Simulation summary

BaSnO3 (barium tin oxide) (Imma, #74) was studied in HSEsol, where its computed band gap equals 2.81 eV. As measured, BaSnO3 (perovskite, Pm-3m) has a band gap of 3.1 eV.
Within PET-OMat-S (machine-learned potential), S1 Se1 Tl1 (P2_1/c, #14) is found to have a Voigt–Reuss–Hill shear modulus of 8.30 GPa, a Hill-averaged Young's modulus of 21.75 GPa, a VRH Poisson's ratio of 0.310, a polycrystalline longitudinal elastic wave velocity vl of 2.305 km/s, a polycrystalline transverse sound velocity of 1.209 km/s and a Debye temperature from elastic constants of 128.5 K.
Within DFT (PBEsol), the Mg-Y-Ir compound MgYIr4 (F-43m, #216) is found to have a minimum optical phonon frequency ω_min at the Γ point (imaginary modes negative) of 41.74 1/cm.
Within PET-OMAD-S+D3(BJ) (machine-learned potential), Ge1 S2 Se2 Si1 (P2_1, #4) is found to have a bulk modulus B0 of 20 GPa.
Ti3AgN (titanium silver nitride) (P6_3/mmc, #194) was studied in PET-OMat-S (machine-learned potential), where its formation energy from the elements equals -0.70 eV atom⁻¹.
the V-Ru-Rh-Zn compound VRuRhZn (F-43m, #216) was studied in DFT (PBEsol), where its density of states N(E) averaged over approximately EF ± 0.2 eV equals 0.242 states/eV per atom, its Fermi-surface average of vF equals 3.223 10⁵ m/s, its Voigt–Reuss–Hill shear modulus equals 100.5 GPa, its Hill-averaged Young's modulus equals 265.7 GPa, its stiffness matrix element C11 equals 363.2 GPa and its stiffness matrix element C12 equals 190.4 GPa.
2H-NbS2 (under uniaxial strain of +3% in the [11-20] direction, other dimensions fixed) was studied in HSE06+D3(BJ), where its density of states N(E) averaged over approximately EF ± 0.2 eV equals 0.731 states/eV per atom, its total energy per atom referenced to zero strain equals 10.09 meV per atom and its σ_uniaxial (tensile > 0) equals 5.494 GPa.
Ca4MgTe3S2 (Imm2) was studied in DFT-LDA (remark: doubtful: the cell and its end members may not have kept one structure), where its alloy formation enthalpy from the Immm parent compounds Ca4MgS5 and Ca4MgTe5 equals 62.58 meV per atom.